Computed values

α-cesium bifluoride, (112) face, F termination above Cs2H2F2 by r2SCAN → filled surface states above valence top 0.15 eV, tensile surface stress averaged over directions 0.1 N/m
CSnTi3 (space group Cmcm), (010) face, Sn termination above 2 Ti by r2SCAN → surface energy 1.8 J/m²
Rb5GeP3 (space group Pnma), (100) surface, ending in Rb over Rb and P by r²SCAN+rVV10 → outer atoms move out from slab middle (Rb) -0.34 Å
CuInMgTe3 (space group Cm), substitutional Li impurity at the Mg site (LiMg) by r²SCAN+rVV10 with HSE06 band edges → unpaired electrons (charge 0) 1, unpaired electrons (charge -1) 0.00
zircon-type hafnium silicate, substitutional Al impurity at the Si site neighboring antisite Si on the Hf sublattice (AlSi–SiHf) by r2SCAN (remark: Al_Si–Si_Hf can rearrange into a lower defect) → lowest energy found relative to the nearest pair (charge -1, 4.65 Å apart) 0.58 eV
AlSi3Sr2Zn4 (space group P-4m2), (112) face, ZnSi termination above Sr2Zn2AlSi by r2SCAN → tensile surface stress averaged over directions 0.9 N/m
CoO6ScSm2 (space group P21/c), substitutional N impurity at the O site (NO), 4e site (0.14, 0.21, 0.45) by DD-RSH-CAM (remark: 4f levels left out) → transition level above valence band (+1/0) 1.61 eV, transition level below conduction band (+1/0) 4.73 eV, transition level above valence band (0/-1) 2.77 eV, transition level below conduction band (0/-1) 3.57 eV
MgSiP2 (magnesium silicon phosphide) (space group Pna21), antisite Si on the P sublattice (SiP), site at 0.1 0.15 0.4, multiplicity 4, Wyckoff letter a by r²SCAN with HSE06 band edges → zero phonon line (electron capture at charge 0) 1.36 eV, relaxation energy (electron capture at charge 0) 0.26 eV, mean phonon energy (electron capture at charge 0) 38 meV, lower bound on the Huang Rhys factor (electron capture at charge 0) 6.8, classical barrier to nonradiative capture (electron capture at charge 0) 1.17 eV, emission peak if radiative (electron capture at charge 0) 1.10 eV